HISS gives oxygen vacancy with 2 incorporated hydrogen atoms near the interface of amorphous SiO2 on amorphous InGaZnO4 (d_int = 0.3 Å (in a-SiO2, from interface #1)) (remark: one site in one model; a nearby site is lower; a lower state of another sort isn't counted; not checked against measurements) a binding energy (positive if bound) relative to 2 free H atoms (charge +2 before and after) of 6.51 eV.

HISS predicts that oxygen vacancy with 2 incorporated hydrogen atoms near the interface of amorphous Al2O3 on amorphous InGaZnO4 (d_int = 6.4 Å (in a-InGaZnO4, from interface #1)) (remark: one site in one model; the defect moves or rebonds away from this site; a lower structure may be missing; the passivant doesn't stay bonded at the defect; its depth differs with its charge; not checked against measurements) has a binding energy (positive if bound) relative to 2 free H atoms (Fermi level at the VBM of amorphous InGaZnO4) of 11.26 eV and a binding energy (positive if bound) relative to 2 free H atoms (Fermi level at mid-gap of amorphous InGaZnO4) of 7.71 eV.

HSE06 gives a Ga vacancy with 2 added H near the amorphous Al2O3/amorphous InGa3Zn2O8 interface (d_int = 2.2 Å (in a-InGa3Zn2O8, from interface #1)) (remark: one site in one model; not checked against measurements) a binding energy (positive if bound) relative to 2 free H atoms (Fermi level at the VBM of amorphous InGa3Zn2O8) of 10.29 eV.

HSE06 gives oxygen vacancy with 2 incorporated hydrogen atoms near the interface of amorphous Al2O3 on amorphous In3GaZn2O8 (d_int = 5.2 Å (in a-Al2O3, from interface #1)) (remark: one site in one model; not checked against measurements) a binding energy (positive if bound) relative to 2 free H atoms (charge +1 before and after) of 3.78 eV and a binding energy (positive if bound) relative to 2 free H atoms (charge 0 before and after) of 5.44 eV.

r2SCAN predicts that oxygen vacancy with 2 incorporated hydrogen atoms near the interface of amorphous Al2O3 on amorphous InGaZn4O7 (d_int = 0.1 Å (in a-Al2O3, from interface #1)) (remark: one site in one model; a nearby site is lower; a lower state of another sort isn't counted; a lower structure may be missing; the passivant doesn't stay bonded at the defect; not checked against measurements) has a binding energy (positive if bound) relative to 2 free H atoms (Fermi level at the VBM of amorphous InGaZn4O7) of 7.09 eV and a binding energy (positive if bound) relative to 2 free H atoms (Fermi level at mid-gap of amorphous InGaZn4O7) of 5.77 eV.

r2SCAN predicts that an O vacancy plus 2 extra H atoms near the interface between (001)-oriented bixbyite In2O3 and an amorphous Al2O3 overlayer (site in bixbyite In2O3, depth 0.0 Å, origin at interface 1) (remark: one site in one model; the passivant doesn't stay bonded at the defect; a nearby site is lower; a lower state of another sort isn't counted; its depth differs with its charge; not checked against measurements) has a binding energy (positive if bound) relative to 2 free H atoms (Fermi level at the VBM of bixbyite In2O3) of 7.21 eV.

HISS gives an O vacancy with added 2 H near the interface of amorphous HfO2 on amorphous InGa3Zn2O8 (0.2 Å into the amorphous HfO2 from interface 1) (remark: one site in one model; not checked against measurements) a binding energy (positive if bound) relative to 2 free H atoms (charge 0 before and after) of 4.31 eV.